First-principles data

Si4CGe3 in Pm, +2.4% [001] uniaxial strain
functional: PBE
energy relative to the unstrained structure: 6.677 meV per atom
uniaxial stress σ (positive in tension): 4.748 GPa

Cd6S3Se2Te in P3m1, +1.5% (0001) biaxial strain
functional: Stillinger-Weber (force field)
energy relative to the unstrained structure: 4.241 meV per atom
avg. in-plane stress (+ = tension): 1.626 GPa

ordered TiSe0.25S1.75, ultrathin sheet, εxx = +1.5%, other strain components zero, x ∥ shortest lattice vector
functional: LDA
remark: doubtful: the cells may differ in a second way, such as a distortion that only some of them made, so their differences needn't come from the stated change
energy relative to the unstrained structure: 1.717 meV per atom
uniaxial stress (tension positive): 1.230 N/m

WSSe, sheet, -1.6% biaxial strain in its plane
functional: PBEsol
energy relative to the unstrained structure: 8.519 meV per atom
mean normal membrane stress (tension positive): -2.884 N/m

GeSi2N4 in Pm, +1.5% [100] uniaxial strain
functional: PET-OMAD-S (machine-learned potential)
energy relative to the unstrained structure: 2.057 meV per atom
uniaxial stress σ (positive in tension): 3.938 GPa

stannite Cu2HgSnSe4 in I-42m, +4.5% shear strain between [100] and [001]
functional: PBE
energy relative to the unstrained structure: 4.560 meV per atom
shearing stress (τ): 1.267 GPa

Ca2SnSb in Amm2, +0.8% biaxial strain in the (010) plane
functional: MACE-MPA-0 (machine-learned potential)
energy relative to the unstrained structure: 0.861 meV per atom
avg. in-plane stress (+ = tension): 0.562 GPa

AlCuMo3Nb3 in R3, +2.4% shear deformation between [11-20] and [0001]
functional: MACE-MPA-0 (machine-learned potential)
energy relative to the unstrained structure: 3.248 meV per atom
shearing stress (τ): 2.689 GPa

WTa3C4 in C2/m, -3% (001) biaxial strain
functional: PET-OMAD-S (machine-learned potential)
energy relative to the unstrained structure: 37.21 meV per atom
avg. in-plane stress (+ = tension): -19.26 GPa

SnSe, ultrathin sheet, biaxial in-plane strain ε = -2%
functional: PET-OMat-S (machine-learned potential)
energy relative to the unstrained structure: 6.932 meV per atom
mean normal membrane stress (tension positive): -1.243 N/m

ordered Ge0.5Si2.5N4 in Pm, (010) in-plane biaxial strain of +2.4%, no out-of-plane cell relaxation
functional: MACE-MPA-0 (machine-learned potential)
energy relative to the unstrained structure: 20.41 meV per atom
avg. in-plane stress (+ = tension): 11.82 GPa

Ni3RuSi4 in Pm, +1% (001) biaxial strain
functional: GFN1-xTB (tight binding)
energy relative to the unstrained structure: 1.520 meV per atom
avg. in-plane stress (+ = tension): 1.474 GPa